Simulation summary

With BEEF-vdW, we obtain for Sc3CoIn2 (space group P4/mmm, tetragonal) (+2.4% biaxial strain parallel to (110), zero out-of-plane strain) a net spin moment of 0.07 μB per atom. With EAM (force field), we obtain for ZrAg5 (space group P4/mmm, tetragonal) an arithmetic mean of the Voigt and Reuss shear moduli of 25.67 GPa, a Hill-averaged Young's modulus of 70.88 GPa, an elastic stiffness coefficient c11 of 129.5 GPa, an elastic stiffness coefficient c12 of 67.10 GPa, an elastic stiffness coefficient c13 of 96.71 GPa and an elastic stiffness coefficient c33 of 119.6 GPa. Calculations on Ga3AlN4 (space group P3m1, trigonal) (under biaxial strain of -1.2% in the (0001) plane) with DFT-LDA yield a volume of 10.7 A^3/atom. Calculations on ilmenite-type CoVO3 (space group R-3, rhombohedral) with PBEsol+SOC (remark: doubtful) yield a DOS within ~0.2 eV of EF of 0.902 states/eV per atom, a max. atomic spin moment ms of 2.339 μ_B and a largest magnitude of the atomic orbital moment μL of 0.154 μ_B. With PET-OMat-S (machine-learned potential), we obtain for antifluorite Li2O (uniaxial [111] strain of +1.5%) a directionally averaged lattice thermal conductivity κL at room temperature of 18.38 W m⁻¹ K⁻¹, a phonon thermal conductivity κph in the plane normal to c at room temperature of 19.14 W m⁻¹ K⁻¹, a c-axis component of the lattice thermal conductivity tensor at room temperature of 16.88 W m⁻¹ K⁻¹ and a direction-averaged lattice contribution to the thermal conductivity at room temperature with every element isotopically pure of 18.94 W m⁻¹ K⁻¹. With GGA-PBEsol, we obtain for YIrZn (space group Cmcm, orthorhombic) a volume of 18.4 A^3/atom. Calculations on W3IrPt2 (space group P4/mmm, tetragonal) with OFR2 yield a volume of 15.1 A^3/atom. With DFT-LDA, we obtain for Na3Ag3Sb2 (space group R-3m, rhombohedral) (uniaxial [0001] strain of +2%) (remark: doubtful: the gap is so narrow that the bands may be crossed or inverted) a calculated energy band gap of 0.03 eV. With GGA-PBEsol, we obtain for In6AlAs7 (space group I-4m2) an enthalpy of formation of -0.22 eV atom⁻¹. Calculations on TiNi2Al (space group Fm-3m, cubic) with GGA-PBEsol yield a lowest optical-branch frequency at the BZ center (negative for an imaginary mode) of 117.5 cm^-1. Calculations on CdI2-type VI2 (uniaxial [1-100] strain of -3%) with HSE06+D3 yield an average transverse strain of 0.781 %. With SOGGA, we obtain for BaMgSe2 (space group Cmcm) a lowest optical-branch frequency at the BZ center (negative for an imaginary mode) of -40.65 cm^-1. With r²SCAN, we obtain for MnOsAl (space group P4/nmm, tetragonal) (uniaxial [100] strain of -2%) a lowest optical-branch frequency at the BZ center (negative for an imaginary mode) of 127.9 cm^-1. Calculations on HfV2S4 (space group Imma, orthorhombic) with HSE yield a net spin moment of 0.00 μB per atom. With DFT-LDA, we obtain for BaAuCu (space group P-6m2, hexagonal) a volume of 24.5 A^3/atom. Calculations on CdAlInGeSbAs3 (space group P1) with r2SCAN0 (remark: doubtful: it includes the strain energy of another functional's geometry) yield a mixing energy relative to CdIn2GeSbAs3 and CdAl2GeSbAs3 in the Cm structure of -2.155 meV/atom.